{"formula": "AlIrMn₂PtSi", "sg": "P2₁/m, no. 11", "case": "(101̄) facet", "xc": "DFT (r2SCAN)", "work function φ [eV]": 4.4}
{"formula": "rhombohedral BiAlO3", "sg": "R3c", "xc": "DFT (r2SCAN)", "density ρ [g/cm³]": 8.47, "energy above the lowest-energy combination of other phases [meV/atom]": 53, "cohesive energy E_c [eV/atom]": 5.14, "lab value": "density = 8.201 g/cm³ (perovskite, from unit-cell volume)"}